DFT results

Q: What does DFT (LDA) give for monoclinic Pt₂Sn₂S₆TeSe (space group #8)?
A: The electron effective mass m* is 0.58 m_0.

Task: estimate the PBEsol+DMFT result for rhombohedral RhInF₆ (space group #148).
Answer: long-time d-shell moment in the paramagnet (maximum over sites) 0.025 μB and maximum equal-time d-shell moment 0.779 μB